First-principles data

According to r2SCAN meta-GGA, the point defect Cr_{W} in NW2 in I41/amd, #141 has a net Bader charge of chromium of 0.95 e, a Cr site moment, m(Cr) of 2.32 μB, a relaxation volume of -1.3 Å3 and a shortest chromium-nitrogen distance of 2.02 Å.